First-principles data

Calculations on a neutral Zn-on-Cu antisite defect (Zn_Cu) in trigonal H6Cu3ZnO6Cl2 (No. 164) (36-atom simulation cell, with respect to the elemental phases) with vdW-DF2 (remark: doubtful: it includes the strain energy of another functional's geometry) yield a ΔEf of -1.54 eV. Calculations on monoclinic Pb2RuNaO6 (No. 14) with r2SCAN yield a magnetic moment per atom of 0.14 μB per atom. With TM, we obtain for monoclinic IrAsTe (No. 14) (remark: doubtful: the gap is so narrow that the bands may be inverted) a me* of 0.50 m_0. Calculations on MgZnGeSiAs4 (I-4) with PBEsol+D3(BJ) yield a calculated VBM–CBM gap of 0.98 eV.